First-principles data

GGA-PBEsol gives trigonal K2PbSnAs2 (P3m1, No. 156) an elastic stiffness c13 of 15.22 GPa, an elastic stiffness c33 of 34.31 GPa, an elastic stiffness c44 of 14.66 GPa, an isotropic Poisson ratio (VRH) of 0.250, a v$_{L}$ (polycrystal) of 3.074 km s⁻¹ and a transverse elastic wave velocity in the polycrystal of 1.774 km s⁻¹.
GGA-PBEsol gives Zn$_{4}$BeSe$_{5}$ (I$\bar{4}$m2, No. 119) an elastic stiffness c13 of 54.20 GPa, an elastic stiffness c33 of 96.85 GPa, an elastic stiffness c44 of 42.63 GPa, an isotropic Poisson ratio (VRH) of 0.296, a v$_{L}$ (polycrystal) of 4.605 km s⁻¹ and a transverse elastic wave velocity in the polycrystal of 2.480 km s⁻¹.
GGA-PBEsol gives Ca4PbTe5 (I4/mmm) an elastic stiffness c13 of 12.48 GPa, an elastic stiffness c33 of 99.01 GPa, an elastic stiffness c44 of 16.17 GPa, an isotropic Poisson ratio (VRH) of 0.251, a v$_{L}$ (polycrystal) of 3.768 km s⁻¹ and a transverse elastic wave velocity in the polycrystal of 2.174 km s⁻¹.
GGA-PBEsol gives Ba$_{3}$STe$_{2}$ (I4/mmm, No. 139) an elastic stiffness c13 of 10.89 GPa, an elastic stiffness c33 of 86.17 GPa, an elastic stiffness c44 of 12.67 GPa, an isotropic Poisson ratio (VRH) of 0.262, a v$_{L}$ (polycrystal) of 3.492 km s⁻¹ and a transverse elastic wave velocity in the polycrystal of 1.982 km s⁻¹.
HISS predicts that Be2MgCdSe4 (I-4) has an elastic stiffness c13 of 52.11 GPa, an elastic stiffness c33 of 82.56 GPa, an elastic stiffness c44 of 43.16 GPa, an isotropic Poisson ratio (VRH) of 0.291, a v$_{L}$ (polycrystal) of 4.903 km s⁻¹ and a transverse elastic wave velocity in the polycrystal of 2.662 km s⁻¹.
r²SCAN predicts that AgNi$_{4}$ (R$\bar{3}$m, No. 166) has an elastic stiffness c13 of 101.4 GPa, an elastic stiffness c33 of 301.0 GPa, an elastic stiffness c44 of 56.29 GPa, a maximum local spin moment of 0.836 μ_B, an isotropic Poisson ratio (VRH) of 0.321 and a v$_{L}$ (polycrystal) of 5.383 km s⁻¹.
GGA-PBEsol predicts that IrTiGe (P$\bar{6}$m2, No. 187) has an elastic stiffness c13 of 80.80 GPa, an elastic stiffness c33 of 366.1 GPa, an elastic stiffness c44 of 62.91 GPa, an isotropic Poisson ratio (VRH) of 0.325, a v$_{L}$ (polycrystal) of 5.258 km s⁻¹ and a transverse elastic wave velocity in the polycrystal of 2.679 km s⁻¹.
GGA-PBEsol gives Mg$_{3}$Zn$_{3}$Se$_{5}$Te (P3m1, No. 156) an elastic stiffness c13 of 33.51 GPa, an elastic stiffness c33 of 94.67 GPa, an elastic stiffness c44 of 14.72 GPa, an isotropic Poisson ratio (VRH) of 0.337, a v$_{L}$ (polycrystal) of 4.210 km s⁻¹ and a transverse elastic wave velocity in the polycrystal of 2.088 km s⁻¹.
HSE06+D3(BJ) gives YZnSbS (R-3m) an elastic stiffness c13 of 42.51 GPa, an elastic stiffness c33 of 118.2 GPa, an elastic stiffness c44 of 19.57 GPa and an isotropic Poisson ratio (VRH) of 0.347.
GFN1-xTB (tight binding) gives SnSi$_{5}$C$_{6}$ (P3m1, No. 156) an elastic stiffness c13 of 82.61 GPa, an elastic stiffness c33 of 424.7 GPa, an elastic stiffness c44 of 96.80 GPa, an isotropic Poisson ratio (VRH) of 0.244, a theoretical Vickers hardness (H$_{v}$, empirical model) of 18.76 GPa and a v$_{L}$ (polycrystal) of 9.628 km s⁻¹.
LDA predicts that ZnSnSbBi (R3m) has an elastic stiffness c13 of 27.48 GPa, an elastic stiffness c33 of 75.09 GPa, an elastic stiffness c44 of 18.13 GPa, an isotropic Poisson ratio (VRH) of 0.324, a v$_{L}$ (polycrystal) of 3.210 km s⁻¹ and a transverse elastic wave velocity in the polycrystal of 1.639 km s⁻¹.
GGA-PBEsol gives Rh$_{2}$MoW (P4/mmm, No. 123) an elastic stiffness c13 of 206.0 GPa, an elastic stiffness c33 of 518.3 GPa, an elastic stiffness c44 of 206.2 GPa, an isotropic Poisson ratio (VRH) of 0.271, a v$_{L}$ (polycrystal) of 6.168 km s⁻¹ and a transverse elastic wave velocity in the polycrystal of 3.456 km s⁻¹.
GGA-PBEsol predicts that MgGeS$_{2}$ (R$\bar{3}$m, No. 166) has an elastic stiffness c13 of 50.23 GPa, an elastic stiffness c33 of 120.0 GPa, an elastic stiffness c44 of 53.62 GPa, an isotropic Poisson ratio (VRH) of 0.248, a v$_{L}$ (polycrystal) of 6.143 km s⁻¹ and a transverse elastic wave velocity in the polycrystal of 3.557 km s⁻¹.
GGA-PBEsol gives InAgZr$_{2}$ (P4/mmm, No. 123) an elastic stiffness c13 of 96.82 GPa, an elastic stiffness c33 of 157.3 GPa, an elastic stiffness c44 of 76.69 GPa, an isotropically averaged Drude plasma energy of 4.361 eV, a free-carrier plasma energy in the ab plane of 4.766 eV and an ω$_{p}$ ∥ c of 3.409 eV.
HSE gives FeW$_{5}$ (P4/mmm, No. 123) an elastic stiffness c13 of 181.7 GPa, an elastic stiffness c33 of 472.3 GPa, an elastic stiffness c44 of 123.8 GPa, a maximum local spin moment of 3.120 μ_B, an isotropic Poisson ratio (VRH) of 0.289 and a v$_{L}$ (polycrystal) of 5.181 km s⁻¹.
BEEF-vdW gives AgScS$_{2}$ (P$\bar{3}$m1, No. 164) an elastic stiffness c13 of 39.60 GPa, an elastic stiffness c33 of 105.4 GPa, an elastic stiffness c44 of 2.46 GPa, an isotropic Poisson ratio (VRH) of 0.406, a v$_{L}$ (polycrystal) of 4.260 km s⁻¹ and a transverse elastic wave velocity in the polycrystal of 1.695 km s⁻¹.
GGA-PBEsol gives tetragonal PbCoCu2O4 (P4/mmm, No. 123) an elastic stiffness c13 of 43.60 GPa, an elastic stiffness c33 of 63.12 GPa, an elastic stiffness c44 of 12.92 GPa, a maximum local spin moment of 1.310 μ_B, an isotropic Poisson ratio (VRH) of 0.359 and a v$_{L}$ (polycrystal) of 4.248 km s⁻¹.
GGA-PBEsol gives RbYTe2 (R-3m) an elastic stiffness c13 of 19.22 GPa, an elastic stiffness c33 of 51.12 GPa, an elastic stiffness c44 of 20.42 GPa, an isotropic Poisson ratio (VRH) of 0.252, a v$_{L}$ (polycrystal) of 3.291 km s⁻¹ and a transverse elastic wave velocity in the polycrystal of 1.895 km s⁻¹.
GGA-PBEsol gives Zn$_{4}$Mg$_{3}$Se$_{7}$ (R3m, No. 160) an elastic stiffness c13 of 35.79 GPa, an elastic stiffness c33 of 101.0 GPa, an elastic stiffness c44 of 15.99 GPa, an isotropic Poisson ratio (VRH) of 0.337, a v$_{L}$ (polycrystal) of 4.365 km s⁻¹ and a transverse elastic wave velocity in the polycrystal of 2.167 km s⁻¹.
GGA-PBEsol predicts that Zr$_{2}$CAs (R3m, No. 160) has an elastic stiffness c13 of 141.5 GPa, an elastic stiffness c33 of 266.4 GPa, an elastic stiffness c44 of 128.3 GPa, an isotropically averaged Drude plasma energy of 4.089 eV, a free-carrier plasma energy in the ab plane of 4.127 eV and an ω$_{p}$ ∥ c of 4.013 eV.
LDA predicts that Sn$_{2}$Cs$_{2}$O$_{3}$ (R$\bar{3}$m, No. 166) has an elastic stiffness c13 of 5.82 GPa, an elastic stiffness c33 of 44.25 GPa, an elastic stiffness c44 of 11.67 GPa, an isotropic Poisson ratio (VRH) of 0.221, a v$_{L}$ (polycrystal) of 3.275 km s⁻¹ and a transverse elastic wave velocity in the polycrystal of 1.959 km s⁻¹.
GGA-PBEsol gives GaAgZr (P$\bar{6}$m2, No. 187) an elastic stiffness c13 of 85.11 GPa, an elastic stiffness c33 of 159.1 GPa, an elastic stiffness c44 of 61.65 GPa, an isotropically averaged Drude plasma energy of 4.136 eV, a free-carrier plasma energy in the ab plane of 3.068 eV and an ω$_{p}$ ∥ c of 5.700 eV.
GGA-PBEsol gives Mg$_{2}$GeO$_{4}$ (P$\bar{3}$m1, No. 164) an elastic stiffness c13 of 60.55 GPa, an elastic stiffness c33 of 321.7 GPa, an elastic stiffness c44 of 62.85 GPa, an isotropic Poisson ratio (VRH) of 0.266, a v$_{L}$ (polycrystal) of 7.035 km s⁻¹ and a transverse elastic wave velocity in the polycrystal of 3.973 km s⁻¹. As measured, Mg2GeO4 (olivine structure, Pnma) has a longitudinal speed of sound of 7.31 km/s (polycrystal, bulk density 4.038 g/cm3) and a transverse speed of sound of 4.22 km/s (polycrystal, bulk density 3.97 g/cm3).
rVV10 predicts that ZrPt3S8 (P-3m1) has an elastic stiffness c13 of 25.03 GPa, an elastic stiffness c33 of 35.81 GPa, an elastic stiffness c44 of 15.16 GPa and an isotropic Poisson ratio (VRH) of 0.271.